Simulation summary

low-density a-InGaZnO₄ (ρ = 5.53 g/cm³), O atom (bonded to 1 In, 1 Ga and 1 Zn at 1.94 to 2.19 Å), pristine structure from quench run 2 by LAK on r2SCAN geometries (remark: such values missed their lab check; a learned potential made the glass) => oxygen-17 quadrupolar coupling C_Q -3.44 MHz